compound, case, functional, remark, result
the Si adatom on Pd/Si-terminated Fe2P-type Pd2Si(10-10), "ideal cut, lowest-energy termination", RPBE + transition-state theory with r2SCAN vibrations, "the same calculation in r2SCAN missed its lab check on pure metals' adatoms; the vibrations may not be converged with the k-points; the crystal distorts easily, so it may depend on the cell; may be far off, as the crystal is nearly unstable", "log10 of the surface-defect hopping diffusivity in cm²/s at 300 °C, transverse to [001] -8.2; log10 of the mass-transfer surface diffusivity δs·Ds in cm^3/s across [001] at 100 °C, stoichiometric composition -30.9; log10 of the mass-transfer surface diffusivity δs·Ds in cm^3/s across [001] at 300 °C, stoichiometric composition -23.6; log10 of the mass-transfer surface diffusivity δs·Ds in cm^3/s across [001] at 400 °C, stoichiometric composition -21.6"
bare wz-ZnO(101̄0) surface, "reaction Hf(NEtMe)4 → Hf(NEtMe)3* + NEtMe* (dissociative adsorption), surface supercell of 1.34 nm²", rev-vdW-DF2//r2SCAN+rVV10, not checked against measurements, "adsorption energy before reaction (negative if bound) -3.29 eV; reaction energy at the most stable site found, from separated reactants to product -3.81 eV"